Computed values

clean Si0.75Ge0.25(001)-2×1, band of the Si-H stretch of SiH3 bonded to Si (one mode per cell) at the reacting site after the step SiH4(g) → SiH3* + H* (at the two atoms of one dimer (bare Si and bare Si)), 2.4 nm² cell / rev-vdW-DF2 (remark: not checked against measurements; the product may have lower forms) / per-cell infrared absorption intensity for light polarized normal to the surface: 24 km/mol